DFT results

formula & system & functional & remark & interatomic distance between the reacting ruthenium and carbon atoms at the transition state [angstrom] & interatomic distance between the reacting carbon and copper atoms at the transition state [angstrom] \\
\hline
clean Cu(111) & reaction Ru(tmm)(CO)3 → Ru(tmm)(CO)2* + CO* (Ru(tmm)(CO)3 = tricarbonyl(trimethylenemethane)ruthenium) at a full inhibitor layer of diethyl sulfide (bound by Et2S → C4H9S* + ½ H2; 2.7 per nm²), A = 1.48 nm² per cell & r²SCAN+rVV10 & the inhibitors move aside, over an unknown barrier & 2.64 & 1.94 \\